Calculated properties

## a Si vacancy near the interface of SiO2 on relaxed Si0.25Ge0.75(001), 1.0 Å into the Si0.25Ge0.75 from interface 1, at a site bonded to 1 Ge + 1 O + 2 Si
HISS results
remark: one site in one model; includes a wider rearrangement of the stack; not converged with the cell's size; the same calculation in HSE06 missed its lab check
ε(-1/-2) − E_VBM, Si₀.₂₅Ge₀.₇₅: 0.96 eV